calcium titanate-type MgAl2O4, cobalt substituting for aluminum (Co_{Al}), substituted fraction x = 1/20
functional: r²SCAN
substitution energy E_sub: 5.61 eV

In2GaAlO6 (P1), neutral O vacancy (next to 1 Al and 2 Ga), 30-atom cell, from the pure elements
functional: DFT-LDA
remark: doubtful: it includes the strain energy of another functional's geometry
defect formation energy: 4.73 eV